Simulation summary

GaLaSe2 (space group R-3m) was studied in PET-OMat-S (machine-learned potential), where its energy of formation equals -1.31 eV/atom.